First-principles data

According to LAK on r2SCAN geometries, an O atom (bonded to 3 Ga at 1.85 to 1.97 Å) in Ga2O3 in the amorphous phase (defect-free, quenched sample 6) (remark: such values missed their lab check; a learned potential made the glass; the sign means little, as η is near 1) has a quadrupole coupling C_Q of ¹⁷O of -3.57 MHz. According to r2SCAN, an O atom (bonded to 4 In; 2.98 Å from the defect) at an O vacancy (charge 0; the missing O was bonded to 4 In; nearest metals In at 1.8 Å, In at 2.0 Å, In at 2.4 Å, In at 2.6 Å and In at 3.3 Å) in amorphous In-Ga mixed oxide with a molar In-to-Ga ratio of 3:1 (remark: such values missed their lab check; a learned potential made the glass; it may ionize in a larger cell) has a quadrupole coupling C_Q of ¹⁷O of -2.39 MHz and a field-gradient asymmetry η of 0.32. According to LAK on r2SCAN geometries, an O atom (bonded to 3 Zn at 1.87 to 1.92 Å) in In-Ga-Zn oxide (amorphous, 1:3:6 metal atomic ratio) (defect-free, quenched sample 7) (remark: such values missed their lab check; a learned potential made the glass; the sign means little, as η is near 1) has a quadrupole coupling C_Q of ¹⁷O of -1.98 MHz. At the LAK on r2SCAN geometries level, an O atom (bonded to 2 Ga and 1 Zn; 2.98 Å from the defect) at an O vacancy holding one H (charge +1; as H on metal; the missing O was bonded to 3 Ga; nearest metals Ga at 1.7 Å, Ga at 2.1 Å, Ga at 3.0 Å, Ga at 3.0 Å and Zn at 3.1 Å) in amorphous Ga-Zn mixed oxide with a molar Ga-to-Zn ratio of 2:1 (remark: such values missed their lab check; a learned potential made the glass) shows a quadrupole coupling C_Q of ¹⁷O of 3.71 MHz.